Calculations on a gold substitutional on aluminum (Au_Al) in rhombohedral aluminum trifluoride with hybrid DFT (HSE06) (remark: this charge state isn't settled) yield a nearest-neighbour distance dNN of Au (neighbour: F), charge +2 of 1.89 Å, a magnitude of the Au displacement from its lattice site for defect charge +2 of 0.00 Å, a nearest-neighbour distance dNN of Au (neighbour: F), charge +1 of 1.91 Å, a magnitude of the Au displacement from its lattice site for defect charge +1 of 0.00 Å, a nearest-neighbour distance dNN of Au (neighbour: F), charge 0 of 2.05 Å and a magnitude of the Au displacement from its lattice site for defect charge 0 of 0.00 Å.
With DD-RSH-CAM, we obtain for interstitial Au in CaF2 [Fm-3m] a nearest-neighbour distance dNN of Au (neighbour: F), charge +1 of 2.40 Å.